| compound | space group | method | remark | energy of formation [eV per atom] |
|---|---|---|---|---|
| MgCd$_{2}$SnO$_{4}$ | P3m1 | DFT (PBEsol) | - | -1.3 |
| NbWS2Se2 | P3m1 | PBE+D3(BJ) | - | -0.9 |
| Cu$_{2}$Nb$_{4}$O$_{11}$ | C2/m | r2SCAN+rVV10 | - | -2.4 |
| WSi$_{3}$O$_{8}$ | Pmm2 | DFT (PBEsol) | doubtful: it includes the strain energy of another functional's geometry | -2.4 |
| MnFeAs | P$\bar{6}$2m | SCAN | doubtful: it includes the strain energy of another functional's geometry | -0.3 |
| AuNi$_{3}$Sn$_{4}$ | C2/m | DFT (PBEsol) | - | -0.2 |
| AuLi | P6$_{3}$/mmc | DFT (PBE) | - | -0.4 |
| MgAs$_{2}$O$_{6}$ | Cmmm | MACE-MPA-0 (machine-learned potential) | - | -1.6 |